First-principles data

crystal	space group	system	theory	result
NbWS₄	R3m	-	r2SCAN+D3(BJ)	unit-cell parameter a 3.248 Å; unit-cell edge length c 36.35 Å; ρ 6.073 g/cc; average distance from each atom to its closest neighbor 2.436 Å
Mg₃Cd₂Zn₃O₈	Cm	at 12 GPa	DFT (PBEsol)	cell volume per atom 11.9 Å³/atom